Computed values

| crystal | case | functional | remark | passivation reaction energy (negative if exothermic) exchanging atoms with Cl2 molecules and O2 molecules (Fermi level at mid-gap of monolayer WSe2) [eV] |
|---|---|---|---|---|
| O dangling bond (backed by one Hf) with Cl in place of the O near the interface of amorphous HfO2 on monolayer WSe2 | 1.3 Å into the amorphous HfO2 from interface 1 | r2SCAN+rVV10 | one site in one model; not checked against measurements | -0.55 |